Calculated properties

r²SCAN+rVV10 predicts that orthorhombic Dy₃Rh₂In₃ [Cmcm] has a mass density of 9.55 g/cc and an energy above the lowest-energy combination of other phases of 98 meV atom⁻¹.